Formula; Symmetry; Case; Theory; Remark; Result
α-Al2O3; R-3c; In on Al's site, net spin 0 μB at charge 0 and 1 μB at charge -1; HISS; one charge is never the lowest (negative U); "ΔQ (0/-1) 2.69 amu^½ Å; largest atomic displacement between the 0 and -1 charge states 0.20 angstrom"
monoclinic hafnium(IV) oxide; -; hafnium vacancy next to the oxygen vacancy (V_Hf–V_O), on the O site with 3 Hf neighbours at a mean 2.08 Å, net spin 1 μB at charge +1 and 0 μB at charge 0; r²SCAN; -; "ΔQ (+1/0) 4.54 amu^½ Å; largest atomic displacement between the +1 and 0 charge states 0.40 angstrom"
4H-carborundum; P63mc; sulfur replacing carbon next to the carbon self-interstitial (S_C–C_i), on the hexagonal site of C, net spin 1 μB at charge +1 and 0 μB at charge 0, in a metastable form at charge 0; HISS; -; "ΔQ (+1/0) 1.89 amu^½ Å; largest atomic displacement between the +1 and 0 charge states 0.26 angstrom"
aluminium nitride; -; selenium replacing nitrogen (Se_N), net spin 0 μB at charge +1 and 1 μB at charge 0; r²SCAN; -; "ΔQ (+1/0) 2.04 amu^½ Å; largest atomic displacement between the +1 and 0 charge states 0.20 angstrom"